Calculated properties

1. 3 × 10²⁰ cm⁻³ doped NiSi2–Si junction (type B, Pt first, Al fraction of 1/3 in plane 1): DFT-PBE work of separation 1.93 J/m²
2. rock salt lanthanum arsenide(100) surface (No. 225): DFT-PBE surface energy 0.56 J/m²
3. Ni3GeSi5 (No. 44): DFT-r2SCAN magnetic moment 0.00 μB per atom
4. ErHS (No. 129): DFT-HSE06 (remark: 4f levels left out) theoretical band gap 0.94 eV
5. NdNiGe3 (No. 107): DFT-r2SCAN formation energy -0.57 eV per atom
6. surface of F–Si–CH2–Si(NH)–NH2 dimers strained by −1%: DFT-PBE strain and crowding energy 1.33 eV per dimer, ionisation energy 3.93 eV
7. P4O6 (I-43m): DFT-r2SCAN magnetic moment 0.00 μB per atom
8. Tl2Cu2GeS4 (No. 68): HSE06+D3 theoretical least direct gap 1.77 eV, density 6.54 g/cm³, energy above competing phases 9 meV/atom